Calculated properties

bare α-Al2O3(0001), surface Al atom (bonded to 3 O, and to Ru of the adsorbate; 0.5 Å above the adsorbate-free surface's top heavy atom) beside intact adsorbed Ru(EtCp)2, coverage 0.73 per nm² by r²SCAN ΔSCF on r²SCAN+rVV10 geometries (remark: its lab check passed, but had no case like this; its calibration, in a metal, may not carry over) => Al 2p3/2 binding energy (referenced to the vacuum level of the adsorbate-free surface, calibrated to one measured line) 78.28 eV